Computed values

| formula | symmetry | functional | net magnetization [μB per atom] |
|---|---|---|---|
| TaK3S4 | Cmc2_1 | PBE | 0.00 |
| AlK3F6 | I4/m | r2SCAN0 | 0.00 |
| LaSr2NaSe4 | Cmmm | r2SCAN | 0.00 |
| FeMnLiCl6 | C2 | r2SCAN+U | 0.00 |